Calculated properties

r2SCAN+rVV10 predicts that V$_2$P$_4$S$_{13}$ in P$\bar{1}$ has a paramagnetic Curie temperature θ$_p$ of 46 K.

r2SCAN+U gives SrBiFeO$_4$ in P2$_1$/m a paramagnetic Curie temperature θ$_p$ of -27 K.

r²SCAN gives CrCoP in Pnma a paramagnetic Curie temperature θ$_p$ of -545 K.

r²SCAN predicts that RbCr$_3$S$_3$ in P6$_3$/m has a paramagnetic Curie temperature θ$_p$ of -1440 K and a spin-wave velocity v$_{sw}$ (maximum) of 70 km/s.